DFT results

According to r²SCAN, cubic O3RuSr has a Raman scattering efficiency S of the strongest mode of 0 ×10⁻⁹ per cm per sr and a spectrally integrated Raman efficiency (all bands) of 0 ×10⁻⁹ per cm per sr.

According to r²SCAN, cubic Co4N (Pm-3m) has a Raman scattering efficiency S of the strongest mode of 0 ×10⁻⁹ per cm per sr and a spectrally integrated Raman efficiency (all bands) of 0 ×10⁻⁹ per cm per sr.